At the HSE06 level, RbCuMnTe2 (space group I-4m2) (-1.2% uniaxial strain along [001]) shows a lattice constant a of 4.423 Å, a lattice constant c of 15.24 Å, a density of 5.112 g/cm³, a mean distance to the nearest neighbour of 2.957 Å, a shortest distance from Mn to its first shell of neighbours of 2.742 Å and a longest distance from Mn to its first shell of neighbours of 3.128 Å. At the r²SCAN level, Al5In2Sb6As (space group R3m, no. 160) (-4.5% biaxial strain parallel to (0001), zero out-of-plane strain) (remark: doubtful: two programs disagree under PBEsol) shows an energy relative to the unstrained cell of 55.23 meV/atom. According to r²SCAN, SnSbSe2 (space group P2_1/m, no. 11) has a volume of 29.2 Å³ per atom. According to N12, Sc4SSe5 (space group C2/m, no. 12) (+0.8% uniaxial deformation along [100]) has a density of states within about 0.2 eV of the Fermi level of 0.137 states/eV per atom. At the r²SCAN level, Hg6Mg2Sr (space group Immm, no. 71) (+3.6% (001) biaxial strain) shows a lattice constant a of 4.012 Å, a lattice constant b of 8.616 Å, a lattice constant c of 13.53 Å, a density of 9.513 g/cm³, a mean distance to the nearest neighbour of 2.939 Å and a shortest distance from Hg to its first shell of neighbours of 2.851 Å. At the r2SCAN+rVV10+SOC level, C12H36Cl12O6S6Tc3 (space group P-1, no. 2) (3 GPa) shows a largest spin moment on one atom of 2.410 μB and a largest orbital moment on one atom, in size of 0.031 μB. At the HSE06 level, SnPbSe3 (space group P4/mbm, no. 127) shows a computed band gap of 0.00 eV. According to PBEsol, Au2SbSe (space group R-3m) has a lowest optical phonon at the zone centre (negative if imaginary) of 39.58 cm⁻¹. According to PBEsol, PtNiLa2O6 (space group C2/m, no. 12) (two-up, one-down spin sequence) has a largest spin moment on one atom of 1.384 μB and an energy relative to the parallel start of -6.980 meV per Ni atom. According to LDA, Ga2Mn (space group P4/mmm, no. 123) has a density of states within about 0.2 eV of the Fermi level of 0.511 states/eV per atom, a mean Fermi velocity of 3.683 10⁵ m/s, a spin polarisation near the Fermi level of -1.95 % and a largest spin moment on one atom of 1.474 μB. According to PBEsol, Pd3TiSiGe (space group P-6m2, no. 187) has a volume of 14.5 Å³ per atom. At the rVV10 level, O1-NiO2 (space group P-3m1, no. 164) (+1.6% uniaxial deformation along [1-100]) (remark: doubtful: it relaxed to a cell whose proportions differ from the given one's by over 8%) shows a computed smallest direct gap of 0.879 eV. At the r²SCAN level, Mn7CoB4 (space group Amm2, no. 38) (at the lattice parameters of CoNi7B4) (remark: doubtful) shows a density of states within about 0.4 eV of the Fermi level of 0.697 states/eV per atom, a spin polarisation near the Fermi level of 11.95 % and a largest spin moment on one atom of 2.666 μB. At the OFR2 level, CoSbTe (space group Pmn2_1, no. 31) shows a reflectance at 589 nm of 54.03 %, a refractive index at 589 nm of 4.799, an extinction coefficient at 589 nm of 2.851, a refractive index at 193 nm of 1.302 and an extinction coefficient at 193 nm of 2.088. At the LDA level, WNb2SiGe5 (space group C2, no. 5) shows a density of states within about 0.2 eV of the Fermi level of 0.345 states/eV per atom. At the r²SCAN level, AgCrZr2 (space group P4/mmm, no. 123) (-1% (001) biaxial strain) shows a volume of 18.5 Å³ per atom. At the Stillinger-Weber (force field) level, ZnCd3SSe3 (space group P3m1, no. 156) (+0.75% uniaxial deformation along [1-100]) shows an energy relative to the unstrained cell of 0.399 meV/atom and a uniaxial stress, positive in tension of 0.668 GPa. According to HSE06, NiAuSn2 (space group P21/m) has an energy of formation of -0.12 eV per atom. At the PBEsol0 level, GeCl3 (space group R-3) (at 2 GPa) (remark: doubtful: the result may owe much to the strain of another method's geometry) shows a reflectance at 589 nm of 8.514 %, a refractive index at 589 nm of 1.824, a refractive index at 193 nm of 2.053 and an extinction coefficient at 193 nm of 0.330. According to GW (G0W0 from PBEsol), NbGaF8 (space group Cmmm, no. 65) has an onset of strong absorption (10 per μm) of 8.751 eV, a reflectance at 589 nm of 3.950 %, a refractive index at 589 nm of 1.496, an extinction coefficient at 589 nm of 0.000, a refractive index at 193 nm of 1.595 and an extinction coefficient at 193 nm of 0.000. According to PBEsol, Ni2Ru6Sc3Y (space group R3m, no. 160) has an energy of formation of -0.37 eV per atom. At the r²SCAN level, Pd6Se (space group R-3m, no. 166) (at the lattice parameters of Pd6Te) shows a mean distance to the nearest neighbour of 2.653 Å and a mean distance from the Se site to its 8 nearest neighbours of 2.710 Å. At the GFN1-xTB (tight binding) level, 1T-NbS2 (space group P-3m1) shows a volume of 15.3 Å³ per atom. According to r²SCAN, CuK3S2 (space group I4_1/amd, no. 141) (remark: doubtful) has a hole mass (harmonic mean over directions) of 2.772 m_e.